PBEsol+DMFT run on MnNi2In3 intermetallic (P4/mmm, #123) finished: largest paramagnetic-state d-shell local moment at long times = 3.183 μB, largest instantaneous d-shell moment m_inst = 3.392 μB